GaSb in F-43m, Te on Sb's site at the Sb core of the 30° Shockley partial, Burgers vector 1/6⟨112⟩, line along ⟨110⟩, glide plane (111), core structure: glide set, with its core atoms paired along the line, one defect per 17.3 Å of line by DFT-r2SCAN (remark: this method missed its lab check in Si; includes the potential of a charged line, which depends on the cell) → E$_{b}$ to the dislocation (E$_{b}$ > 0 attractive), E$_{F}$ at midgap, q$_{core}$ = -1, q$_{bulk}$ = +1 0.42 eV, segregation energy to the dislocation for charge state +1, sign chosen so that positive means attraction -0.02 eV